According to RPBE//rev-vdW-DF2, the reaction Mo((CH3)3CN)2(N(CH3)2)2* → Mo((CH3)3CN)2(CH3NCH2)(N(CH3)2)* + H* on Mo(110) precovered with 4.6 NH per nm² (in-plane cell area 1.75 nm²) has an energy of the transition state relative to the gas-phase reactant of 1.50 eV and an energy of the transition state less that on the clean surface, both relative to the gas of 1.45 eV.

At the PBEsol ΔSCF on r²SCAN+rVV10 geometries level, a Cl atom (bonded to Ti of the surface) of the adsorbed product of the step HfCl4 → HfCl3* + Cl* on pristine (101) facet of anatase TiO₂ (adsorbate coverage of 0.86 per nm²) (remark: not checked against measurements; the product may have lower forms) shows a core-level Cl 2p3/2 binding-energy shift (relative to Cl bonded to Hf in gaseous HfCl4) of -2.91 eV.